DFT results

We ran r2SCAN+rVV10 on Al+P co-substituted Hf0.5Zr0.5O2 with the tetragonal P42/nmc structure (cation-site fractions: 6.25% Al, 6.25% P) (fully relaxed Hf14Zr14Al2P2O64 supercell, one special quasi-random structure) (remark: the tetragonal cell is distorted, and is tetragonal only on average) and found that its average volume per cation is 33.09 Å^3. When layered hexagonal (held flat) Al0.75Sc0.25N with Mg on 4.17% of the cation sites and Hf on 4.17% of the cation sites (stress-free, one quasi-random Al32Sc12Hf2Mg2N48 cell) is calculated with r2SCAN+rVV10, the average volume per cation is 21.76 Å^3 and the c/a ratio is 1.251. When La-substituted polar orthorhombic Hf0.5Zr0.5O2 with La on 12.5% of cation sites and 3.12% of the O sites vacant to compensate it (ε_xx = ε_yy = +2% referred to the polar phase's (001) plane, this phase's own lowest-energy orientation, one SQS realization, Hf14Zr14La4O62) is calculated with r2SCAN+rVV10 (remark: the best-oriented polar phase is strongly distorted), the average volume per cation is 35.58 Å^3 and the average in-plane stress (positive = tensile, negative = compressive) is 4.9 GPa. When holmium-doped Hf0.5Zr0.5O2, antipolar orthorhombic phase (Pbca), 18.8% of cation sites doped, 4.69% of oxygen sites vacant as compensation (fully relaxed Hf13Zr13Ho6O61 supercell, one special quasi-random structure) is calculated with r2SCAN+rVV10 (remark: the antipolar phase is strongly distorted; a more distorted form of the stress-free antipolar phase is lower), the average volume per cation is 34.21 Å^3.